DFT results

We ran PBEsol on RuAl₂ (I4/mmm) (at 15 gigapascals) and found that its unit-cell parameter a is 3.054 angstrom, its c-axis lattice parameter is 8.224 angstrom, its density is 6.711 g cm⁻³, its average nearest-neighbor distance ⟨dNN⟩ is 2.532 angstrom, its smallest first-neighbour distance of aluminum is 2.532 angstrom and its longest Al–X distance (X = first-shell neighbor) is 3.054 angstrom. In experiments on RuAl2 (Fddd) at ambient pressure, the density is 6.206 g/cm³ (X-ray).

We ran PBEsol on HfTiN (Cmmm) (+3.6% uniaxial deformation along [001], cell otherwise fixed) and found that its calculated Eg is 0.00 eV.

We ran SevenNet-l3i5 (machine-learned potential) on Ce₂TiAlO₆ (P4/mmm) and found that its second-order elastic constant C44 is 93.64 GPa, its ν_VRH is 0.284, its polycrystalline P-wave velocity is 6.881 km s⁻¹, its transverse acoustic velocity vT in polycrystalline form is 3.779 km s⁻¹ and its Debye temperature (elastic) is 555.7 K.

When GeScSbSe₄ (I4̄m2) is calculated with PBEsol, the average volume per atom is 24.2 A^3/atom.